Calculated properties

formula & space group & case & functional & ΔE for N₂ release [eV per molecule] & relative mass loss Δm/m0 for the first N₂ release step [%] \\
\hline
orthorhombic Ba₂Ge₂BN & Imm2, orthorhombic & species: N2 & r²SCAN+rVV10 & 4.77 & 3.1 \\